{"compound": "oxygen", "space_group": "Cmcm", "method": "optB88-vdW", "theoretical E_gap [eV]": 0.98}
{"compound": "Sc2InN3", "space_group": "I4/mmm", "system": "+1.5% equibiaxial strain in (001)", "method": "evGW0@PBEsol", "theoretical E_gap [eV]": 1.77}
{"compound": "Ga2AlB2N5", "space_group": "Imm2", "system": "under an applied pressure of 6 GPa", "method": "HISS", "theoretical E_gap [eV]": 4.93}
{"compound": "Ti4RuAlC2", "space_group": "P-6m2", "system": "on the lattice of Zr4RuAlC2", "method": "DFT (LDA)", "theoretical E_gap [eV]": 0.00}
{"compound": "fluorite-type iron disilicide", "system": "-1% equibiaxial strain in (111)", "method": "PBEsol+DMFT", "theoretical E_gap [eV]": 0.00, "experiment": "unstrained FeSi2 (β, orthorhombic, Cmce): band gap 0.87 eV (298 K, direct)"}
{"compound": "CdHgZn2Te4", "space_group": "Cm", "system": "+2% strain along [100], no Poisson relaxation", "method": "DD-RSH-CAM", "theoretical E_gap [eV]": 1.33}
{"compound": "Zr2SSeTe2", "space_group": "P3m1", "system": "under an applied pressure of 1.5 GPa", "method": "HSE06+D3(BJ)", "theoretical E_gap [eV]": 0.00}
{"compound": "Cu2CdI4", "space_group": "I-42m", "method": "DFT-HSE06", "theoretical E_gap [eV]": 2.68}
{"compound": "Ca2La4Pd3Pt3", "space_group": "I4/mmm", "method": "DFT-PBEsol", "theoretical E_gap [eV]": 0.00}
{"compound": "AuAlSe2", "space_group": "I-42d", "system": "in the AgAlSe2 lattice", "method": "DFT-HSE06", "theoretical E_gap [eV]": 1.11}
{"compound": "BaCaAg2As2", "space_group": "C2/m", "method": "HISS+SOC", "theoretical E_gap [eV]": 0.73}
{"compound": "Mn4Pd3Cu", "space_group": "P4/mmm", "method": "DFT-r2SCAN", "remark": "not the ground state", "theoretical E_gap [eV]": 0.00}
{"compound": "Cd2SnSiP4", "space_group": "I-4", "system": "(110) in-plane biaxial strain of +2.4%, no out-of-plane cell relaxation", "method": "HISS+SOC", "theoretical E_gap [eV]": 2.02}
{"compound": "LaNiGe2Sn", "space_group": "I4mm", "system": "on the lattice of LaPtGe2Sn", "method": "DFT-HSE06", "theoretical E_gap [eV]": 0.00}
{"compound": "K2MgGeS4", "space_group": "I-42m", "method": "DFT-HSE06", "theoretical E_gap [eV]": 4.08}
{"compound": "LaTaO4", "space_group": "Cmc21", "method": "DD-RSH-CAM", "theoretical E_gap [eV]": 6.22}